tetragonal Ni15CuSb4 in P4/mmm | r2SCAN | total spin moment (SOC included) 1.32 μB per formula unit
Co7Sb2O12 in C2 | r2SCAN+U | total spin moment (SOC included) 3.00 μB per formula unit